Q: What does r2SCAN+rVV10 give for NaOsAlH6 (#149)?
A: The formation energy per atom is -0.25 eV/atom.

Q: What does DFT (PBEsol) give for LiCuP (#129)?
A: The magnetic moment is 0.00 μB/atom.

Q: What does DFT (r2SCAN) give for InPbBi (P-6m2)?
A: The magnetic moment is 0.00 μB/atom.

Q: What does r2SCAN+U give for platinum cobalt oxide delafossite?
A: The average volume per atom is 10.3 Å^3/atom.

Task: estimate the DFT (r2SCAN) result for Be2SiS4 (#82).
Answer: mass per unit volume 2.44 g cm⁻³, decomposition energy ΔEd (compound minus competing phases) 56 meV per atom and cohesive energy 4.41 eV/atom

Task: estimate the r2SCAN+rVV10 result for rock-salt barium monoselenide.
Answer: mass per unit volume 4.98 g cm⁻³, decomposition energy ΔEd (compound minus competing phases) -340 meV per atom and cohesive energy 4.86 eV/atom
When it is measured, the density is 5.02 g/cm³ (cubic, 298 K) and the cohesive energy is 800 kJ/mol (heats of formation).

Task: estimate the r2SCAN+rVV10 result for Rb4BaAs2Se (#140).
Answer: conduction-band density of states effective mass 0.71 m0, lightest principal electron mass 0.30 m0, electron effective mass in the heaviest direction 1.29 m0, interband spacing to the next-higher band at the electron band edge 1.00 eV, m*_DOS,h 2.39 m0 and smallest principal effective mass of holes 0.38 m0

Q: What does DFT (r2SCAN) give for MgIrSn (P4/nmm)?
A: The magnetic moment is 0.00 μB/atom.

Q: What does DFT (r2SCAN) give for Ga2Si5N8 (#6)?
A: The formation energy per atom is -0.90 eV/atom.

Task: estimate the r2SCAN+rVV10 result for Na2CaHg (#59).
Answer: planar-surface αs 25 %, quasi-static Q_LSPR (−ε1/ε2) at 555 nm 1.74, optical reflectance for 555 nm light 75 %, T_vis (daylight, 10 nm thick film) 48 %, difference in %R between polarizations (λ = 555 nm) 9 points and ωp,mid/ωp,max (principal values) 0.89

Task: estimate the DFT (r2SCAN) result for Cs2LiInF6 (#225) (remark: without LO-TO splitting).
Answer: highest-frequency Γ mode without LO–TO splitting 455 1/cm

Task: estimate the DFT (r2SCAN) result for NaLiTl2S4 (#119).
Answer: mass per unit volume 5.45 g cm⁻³ and cohesive energy 2.99 eV/atom